Q: What does DFT-r2SCAN give for the (001) surface of orthorhombic MgAlSi [Pnma, No. 62]?
A: The surface energy is 0.72 J m-2.

Q: What does DFT-r2SCAN give for the (101) surface of monoclinic Sn5Se7 [C2/m, No. 12]?
A: The surface energy is 0.15 J m-2.

Q: What does r2SCAN+rVV10 give for the (0001) surface of GeSb3Se6 [R3]?
A: The surface energy is 0.22 J m-2.

Task: estimate the DFT-r2SCAN result for the (101) surface of Ba5Ce4ZrO15 [C2/m].
Answer: surface energy 0.89 J m-2